DFT results

| formula | case | method | remark | transition level above valence band of amorphous Al2O3 (+2/0) [eV] |
|---|---|---|---|---|
| vacant O site near the boundary between non-crystalline Al2O3 and non-crystalline SiO2 | 1.2 Å into the amorphous Al2O3 from interface 1, at a site bonded to 3 Al | r2SCAN | one site in one model; a nearby site is lower; a lower state of another sort isn't counted; includes a wider rearrangement of the stack; a lower structure may be missing; the same calculation in HSE06 missed its lab check | 2.81 |